With RPBE//rev-vdW-DF2, we obtain for the reaction Ir(EtCp)(chd)* → Ir(EtCp)* + chd* on Ir(211) precovered with 7.7 NH per nm² (1.82 nm² cell, chd: 1,3-cyclohexadiene) (remark: the barrier may be too high, as the path starts above the reactants' lowest state; it binds differently on the clean surface; the clean surface's value is doubtful) an ETS(covered) − ETS(clean), both relative to the gas phase of 4.37 eV.
Calculations on the conversion of surface-bound CH3OH to surface-bound CH2OH and one H adatom on Mo(110) with acac preadsorbed at an areal density of 2.3 nm⁻² (1.75 nm² cell, acac: acetylacetonate) with rev-vdW-DF2 (remark: this method missed its lab check on clean surfaces' barriers; the layer has a lower arrangement that the search missed; the barrier may be too high, as the path starts above the reactants' lowest state; the clean surface's cell may differ in width) yield an ETS(covered) − ETS(clean), both relative to the gas phase of 0.41 eV.
With rev-vdW-DF2, we obtain for the bond-breaking step CH3OH* → CH3* + OH* on Ru(0001) with a pre-adsorbed (Cp) layer of 1.3 nm⁻² (supercell area of 1.59 nm²) (remark: this method missed its lab check on clean surfaces' barriers; a structure isn't fully relaxed; a lower path, on which other bonds change too, may exist; the clean surface's cell may differ in width) an ETS(covered) − ETS(clean), both relative to the gas phase of -0.06 eV.